Calculated properties

We ran r²SCAN on Sr2MnP2 [Cmc21] and found that its density is 3.74 g/cm³, its energy above competing phases is 34 meV/atom and its cohesive energy is 3.85 eV/atom.
When Rb2Au3 [R-3m] is calculated with r²SCAN, the density is 7.09 g/cm³, the cohesive energy is 2.61 eV/atom and the states at Fermi level is 0.289 per eV per atom.
We ran r²SCAN on Yb5Ge3 [P63/mcm] and found that its density is 8.71 g/cm³, its energy above competing phases is 17 meV/atom, its cohesive energy is 3.49 eV/atom and its states at Fermi level is 2.66 per eV per atom.
When ScRuP [P-62m] is calculated with GGA-PBE, the density is 6.51 g/cm³, the energy above competing phases is -184 meV/atom, the cohesive energy is 5.98 eV/atom and the states at Fermi level is 0.32 per eV per atom.
When IrSBr [P-3] is calculated with r2SCAN+rVV10, the density is 8.39 g/cm³, the energy above competing phases is 33 meV/atom and the cohesive energy is 4.48 eV/atom.
We ran r²SCAN on GdReC2 [P63/mmc] and found that its density is 12.43 g/cm³, its energy above competing phases is 205 meV/atom, its cohesive energy is 6.80 eV/atom and its states at Fermi level is 0.12 per eV per atom.
We ran r2SCAN+rVV10 on CsFeNbO4 [I-4] and found that its density is 3.95 g/cm³ and its cohesive energy is 5.67 eV/atom.
We ran r2SCAN+U on Na6FeCl8 [Fm-3m] and found that its density is 2.29 g/cm³ and its energy above competing phases is -3 meV/atom.
In experiments on TlMnCl3 (phase not stated), the density is 4.74 g/cm³ (297 K, immersion in n-dodecane). When cubic TlMnCl3 [Pm-3m] is calculated with PBE+U, the density is 4.57 g/cm³.
When Ag4Cr5S10 [C2/m] is calculated with r2SCAN+rVV10, the density is 4.65 g/cm³, the energy above competing phases is 43 meV/atom, the cohesive energy is 3.99 eV/atom and the states at Fermi level is 0.26 per eV per atom.
Experiment gives Fe3O2(BO3) (Pbam) a density of 4.7 g/cm³ (paigeite). We ran r2SCAN+U on Fe3O2(BO3) [Pbam] and found that its density is 4.76 g/cm³.
When Na2Li3Fe5O10 [Pm] is calculated with r2SCAN+U, the density is 4.28 g/cm³ and the energy above competing phases is 39 meV/atom.